Calculated properties

r2SCAN + SOC gives Li2SO4·H2O [P21] a spin-orbit-induced spin splitting in the valence band of 0.00 meV and a conduction-band spin splitting of 0.00 meV.

DFT (r2SCAN) predicts that UCm4O10 [I4/m, tetragonal] has a shortest U–O bond length of 2.23 Å and a shortest Cm–O bond length of 2.33 Å.

DFT (r2SCAN) predicts that ZrCu2 [Cmcm] has an ε′(633 nm) of -0.64 and an imaginary permittivity ε″ at 633 nm of 28.

DFT (r2SCAN) predicts that SrScSi4 [Pbam, orthorhombic] has a nearest-neighbour Si–Si distance of 2.33 Å, a shortest Sc–Si bond length of 2.84 Å and a shortest Sr–Si bond length of 3.26 Å.

DFT (r2SCAN) gives Ca2AgAu4Sn3 [P-4m2, tetragonal] an optical absorption per unit volume of a small spherical particle in water between 400 and 700 nm of 21 μm²/μm³ and an optical absorption per unit volume of a small spherical particle in water between 700 and 1350 nm of 6.8 μm²/μm³.

DFT (r2SCAN) predicts that Tb5S7 [C2/m, monoclinic] has an elastic stiffness constant C44 of 27.5 GPa, an elastic stiffness constant C55 of 41.3 GPa, an elastic stiffness constant C66 of 58.7 GPa, an elastic stiffness constant C15 of -6.4 GPa, an elastic stiffness constant C25 of -2.5 GPa and an elastic stiffness constant C35 of 0.8 GPa.

DFT (r2SCAN) predicts that ZrNiRhAl [F-43m, cubic] has a PDOS(E_F) of zirconium 4d orbitals per eV per atom of Zr of 0.20, a PDOS(E_F) of nickel 3d orbitals per eV per atom of Ni of 0.22, a PDOS(E_F) of rhodium 4d orbitals per eV per atom of Rh of 0.24 and a PDOS(E_F) of aluminum 3p orbitals per eV per atom of Al of 0.13.

DFT (r2SCAN) gives Sc2CoAu [P4/mmm, tetragonal] a PDOS(E_F) of scandium 3d orbitals per eV per atom of Sc of 0.41, a PDOS(E_F) of cobalt 3d orbitals per eV per atom of Co of 0.17 and a PDOS(E_F) of gold 5d orbitals per eV per atom of Au of 0.059.